{"compound": "triclinic Bi₂₅In₂₇O (001)", "space_group": "P1", "method": "r²SCAN+rVV10", "surface energy [J/m2]": 0.31}